Calculated properties

Calculations on InAuPdLa in R3m with r²SCAN yield a lattice constant a of 4.749 Å, a lattice constant c of 14.25 Å, a density of 9.970 g/cm³, a mean distance to the nearest neighbour of 2.848 Å and a shortest distance between two atoms of 2.758 Å.

With r²SCAN, we obtain for SrLaIn in P63/mmc a lattice constant a of 5.700 Å and a lattice constant c of 7.398 Å.

Calculations on O on the F site (OF) in TiF$_3$ in Pm$\bar{3}$m (sublattice concentration 1/24) with r²SCAN yield a lattice constant a of 3.902 Å, a mean distance from the doped site to its 2 nearest neighbours of 1.822 Å and a change in volume per atom of -0.672 %.

Calculations on Sc2Rh4ZnGa in P4/mmm with r²SCAN yield a lattice constant a of 4.374 Å and a lattice constant c of 6.182 Å.

With HSE06, we obtain for As on the P site (AsP) in AlRbPH in P6$_3$mc (sublattice concentration 1/18) a lattice constant a of 3.977 Å, a lattice constant c of 12.77 Å, a mean distance from the doped site to its 3 nearest neighbours of 2.476 Å and a change in volume per atom of 0.395 %.

Calculations on MgZrNb2O8 in C2 with r²SCAN yield a lattice constant a of 6.863 Å, a lattice constant b of 10.62 Å and a lattice constant c of 4.939 Å.

Calculations on Ti2Rh4Ni2B in I4/mmm with r²SCAN yield a lattice constant a of 5.550 Å and a lattice constant c of 7.366 Å.

Calculations on YPS in Pnma with r²SCAN yield a lattice constant a of 5.377 Å, a lattice constant b of 5.336 Å and a lattice constant c of 16.75 Å.

Calculations on HfZnN$_2$ in Fdd2 with HSE06 yield a lattice constant a of 6.665 Å, a lattice constant b of 6.667 Å, a lattice constant c of 9.725 Å, a density of 8.358 g/cm³, a mean distance to the nearest neighbour of 2.053 Å and a mean distance from Zn to its 4 nearest neighbours of 2.083 Å.

With r²SCAN, we obtain for Ti substituting for Hf in LaHf2Pd9 in P4/mmm (1 in 4) a lattice constant a of 4.043 Å, a lattice constant c of 12.11 Å, a mean distance from the doped site to its 12 nearest neighbours of 2.791 Å and a change in volume per atom of -0.962 %.

Calculations on a sheet of Nb2Se with r²SCAN yield a lattice constant a of 3.393 Å and a height between the outermost atoms of 7.185 Å.

With r2SCAN+D3(BJ), we obtain for SnV$_2$TaS$_8$ in P2/m a lattice constant a of 6.051 Å, a lattice constant b of 3.426 Å, a lattice constant c of 11.49 Å, a density of 4.586 g/cm³, a mean distance to the nearest neighbour of 2.426 Å and a β of the conventional cell of 90.08 °.